DFT results

PW91 run on TiNbSi4 (No. 22) finished: energy of formation = -0.5 eV per atom
GGA-PBEsol run on Cs2Rb2NCl (No. 6) finished: energy of formation = -0.3 eV per atom